Computed values

When dashkovaite (magnesium formate dihydrate) is calculated with r²SCAN+rVV10, the E_above_hull is 77 meV per atom, the energy of cohesion is 4.54 eV atom⁻¹ and the crystal density is 1.82 g/cm³.

When YZr2Zn6 (P6/mmm) is calculated with DFT-r2SCAN, the R at λ = 450 nm is 39 %, the R at λ = 550 nm is 46 %, the R at λ = 633 nm is 52 % and the R at λ = 650 nm is 53 %.